Simulation summary

## HfNbP2 (hafnium niobium phosphide) [R3m, rhombohedral]
MACE-MPA-0 (machine-learned potential) results
elastic tensor component C44: 100.6 GPa
ν (Hill average): 0.252
longitudinal sound velocity vl (polycrystalline): 5.225 km s⁻¹
transverse elastic wave velocity in the polycrystal: 3.010 km s⁻¹
ΘD (elastic): 389.6 K

## BaSrMoWO8 [I-4m2]
DFT-PBEsol results
elastic tensor component C44: 18.08 GPa
maximum zone-centre vibrational frequency of the computational cell: 932.8 cm⁻¹
mixing energy relative to BaSrMo2O8 and BaSrW2O8 in the I-4m2 structure: -1.065 meV per atom
ν (Hill average): 0.359
longitudinal sound velocity vl (polycrystalline): 4.218 km s⁻¹
transverse elastic wave velocity in the polycrystal: 1.977 km s⁻¹